{"formula": "the transition state of the gas-phase silylation Cu(iPr-amd) + SiH2Cl2 → Cu(SiHCl2) + HiPr-amd", "case": "singlet path; HiPr-amd: N,N'-diisopropylacetamidine, iPr-amd: N,N'-diisopropylacetamidinate", "xc": "ωB97X-D3(BJ)", "length of the forming H–N bond [Å]": 1.49, "forming-bond H-N Mayer BO": 0.18}
{"formula": "product complex of the gas-phase protolysis Hf(N(CH3)2)3Cp + CH3OH → Hf(N(CH3)2)2(CH3O)Cp + HN(CH3)2", "case": "singlet", "xc": "ωB97X-D3(BJ)", "H–N distance (bond formed in the reaction) [Å]": 1.02, "Mayer bond order of the H–N bond formed in the reaction": 0.94}
{"formula": "transition state of the gas-phase addition Nb((CH3)3CN)(N(CH3)2)3 + N2H4 → Nb((CH3)3CNH)(N(CH3)2)3(NH2NH)", "case": "singlet path", "xc": "ωB97X-D3(BJ)", "d(H–N) of the breaking bond [Å]": 1.38, "order of the breaking hydrogen-nitrogen bond from Mayer analysis": 0.38, "length of the forming Nb–N bond [Å]": 2.32, "forming-bond Nb-N Mayer BO": 0.62, "length of the forming H–N bond [Å]": 1.23, "forming-bond H-N Mayer BO": 0.45}
{"formula": "the product complex of the gas-phase protolysis Ir(Me-amd)(CO)2 + HCl → IrCl(CO)2 + HMe-amd", "case": "singlet; HMe-amd: N,N'-dimethylacetamidine, Me-amd: N,N'-dimethylacetamidinate", "xc": "ωB97X-D3(BJ)", "H–N distance (bond formed in the reaction) [Å]": 1.01, "Mayer bond order of the H–N bond formed in the reaction": 0.93}